Simulation summary

AM05 predicts that In4Au4BiSb3 (P-43m) (at the lattice parameters of In4Ni4BiSb3) has a DOS within ~0.4 eV of EF of 0.442 states/eV per atom.
HSE predicts that YSc2AlN4 (R-3m) ((10-10) in-plane biaxial strain of +0.8%) has a unit-cell parameter a of 3.174 Å, a c of 31.25 Å, a ρ of 4.754 g cm⁻³, a mean NN distance of 2.212 Å, a shortest Al nearest-neighbour distance of 2.128 Å and a distance from Al to its farthest first-shell neighbor of 2.175 Å.
r²SCAN gives Ti3InB4 (Pmmm) (at the lattice parameters of Sc3InB4) a mean NN distance of 2.150 Å and an average first-shell bond length around the Ti site of 2.499 Å.
r²SCAN predicts that ZrPd2O6 (P-31m) (-1% strain applied along the [1-100] axis) has a calculated minimum vertical band gap of 1.552 eV.
r²SCAN predicts that Zr3CuAu2Ga3Sn3 (P-1) ((010) in-plane biaxial strain of -1%) has a V/N of 18.6 Å³ per atom.
HSE predicts that Al5P3Sb2 (R3m) (-1.5% biaxial strain in the (10-10) plane) has a calculated band gap of 0.58 eV.
PET-OMAD-S (machine-learned potential) predicts that Ta2Co (I4/mcm) ((110) in-plane biaxial strain of +1%) (remark: without LO-TO splitting) has a maximum zone-center phonon frequency (no LO-TO splitting) of 282 1/cm.
r²SCAN+D3(BJ) gives TiPtS3Se (P3m1) a ρ of 5.948 g cm⁻³, a mean NN distance of 2.446 Å, a unit-cell parameter a of 3.409 Å, a c of 11.60 Å and a mean distance d_avg of the 6 nearest atoms from the Pt site of 2.475 Å.
r²SCAN predicts that MgLu3O (Pm-3m) ((111) in-plane biaxial strain of +3%) (remark: without LO-TO splitting) has a maximum zone-center phonon frequency (no LO-TO splitting) of 327 1/cm.
HSE predicts that Pb5Se4Te (I4/mmm) has a CBM effective mass of 0.15 mₑ.
PBEsol+DMFT predicts that TaNbW2C3 (R3m) has a calculated band gap of 0.00 eV.
GGA-PBEsol predicts that Ba2SrGa2 (P-3m1) has a DOS within ~0.2 eV of EF of 0.767 states/eV per atom, a GH of 8.87 GPa, a Young's modulus E in the Hill approximation of 23.02 GPa, an elastic constant C11 of 31.15 GPa, an elastic constant C12 of 18.83 GPa and an elastic constant C13 of 9.87 GPa.